Crystal & Case & Method & Rise of the Cl (at 13.12 fs) [Å] & Rise of the Cl (at 24.69 fs) [Å] & Rise of the Cl (at 41.26 fs) [Å] & Rise of the Cl (at 57.94 fs) [Å] & Rise of the Cl (at 81.78 fs) [Å] \\
\hline
surface obtained by adding 10.1 Cl atoms per nm² to bare Mo(100) & recoil ejection of Cl from the surface, individual trajectory of chlorine recoiling perpendicularly outward from the very top of the slab, initial kinetic energy 3.985 eV, 2 Cl–Mo bonds to the surface, 0 K, 0.79 nm² cell & r²SCAN molecular dynamics & 0.58 & 1.03 & 1.56 & 2.00 & 2.53 \\